Calculated properties

[r2SCAN+rVV10] trigonal Hf3Se4Te2 (P3m1): electronic DOS in a window of about ±0.2 eV centered on the Fermi energy = 0.128 states/eV per atom
[PBEsol] orthorhombic La2InGa3Al4 (Amm2), +0.8% uniaxial strain parallel to [001]: electronic DOS in a window of about ±0.2 eV centered on the Fermi energy = 0.506 states/eV per atom, strain energy per atom = 0.322 meV atom⁻¹, uniaxial normal stress (compression negative) = 0.423 GPa
[r2SCAN+rVV10] tetragonal NiAu4Cu (P4/mmm): electronic DOS in a window of about ±0.2 eV centered on the Fermi energy = 0.421 states/eV per atom
[r2SCAN] trigonal RuCu2Al3 (P-3m1): electronic DOS in a window of about ±0.2 eV centered on the Fermi energy = 0.293 states/eV per atom, unscreened plasma energy averaged over polarisation directions = 5.188 eV, ħω_p,ab = 5.353 eV, c-axis unscreened plasma energy = 4.841 eV, ρ0λ averaged over transport directions = 13.33 10⁻¹⁶ Ω m², resistivity–mean free path product in the basal plane = 12.56 10⁻¹⁶ Ω m²
[r2SCAN-L] orthorhombic InAl2PAs2 (Immm): electronic DOS in a window of about ±0.2 eV centered on the Fermi energy = 0.351 states/eV per atom
[PBEsol] RhIrCu6 (P4/mmm) (remark: doubtful): electronic DOS in a window of about ±0.2 eV centered on the Fermi energy = 0.776 states/eV per atom
[rSCAN] hexagonal AuAl6Si2 (P-62m) (remark: doubtful): electronic DOS in a window of about ±0.2 eV centered on the Fermi energy = 0.323 states/eV per atom
[PBEsol] tetragonal La2CuSiAl6 (P4mm) (remark: doubtful): electronic DOS in a window of about ±0.2 eV centered on the Fermi energy = 0.511 states/eV per atom